Simulation summary

Compound & Space group & System & Method & Calculated smallest direct gap [eV] & lab value \\
\hline
SnO2 & P3221 & (0001) face, 14.6 Å thick & DFT (r2SCAN) & 2.163 & bulk SnO2 (rutile, P42/mnm): band gap = 3.7 eV \\
ordered Hf0.5Zr0.5O2 & Pc & (010) face, 10.1 Å thick & PBE+rVV10L & 3.499 & - \\